Simulation summary

Zr₃Te₄ (#65) by r2SCAN => ΔE_f -0.93 eV/atom
ordered Mg₀.₂₅Zn₀.₇₅S (#215) by HSEsol => ΔE_f -1.11 eV/atom
SrIn2P2 (P63/mmc) by r2SCAN+rVV10 => ΔE_f -0.78 eV/atom
manganese(II) antimonate (#150) by r2SCAN+U => ΔE_f -1.79 eV/atom